Cs$_2$PbCdBr$_5$Cl (#123) was studied in PET-OMat-S (machine-learned potential) (remark: doubtful: the cell and its end members may not have kept one structure), where its energy relative to the composition-weighted average of Cs$_2$PbCdCl$_6$ and Cs$_2$PbCdBr$_6$ in their P4/mmm forms equals 12.71 meV atom⁻¹.